Simulation summary

According to RPBE on r2SCAN geometries, one impact of a neutral 25 eV Ar atom on bare Si(100), with buckled dimers (p(2×2)) (incident at 75° from the normal, on a line that passes 0.90 Å from Si at the top and 1.96 Å from Si 0.7 Å below the top, slab at 0 K) (remark: not checked against measurements; one trajectory, not a mean; too near zero to tell its sign) has a residual energy change ΔE (relaxed slab and departed species at rest minus unperturbed slab and free projectile) of 0.41 eV.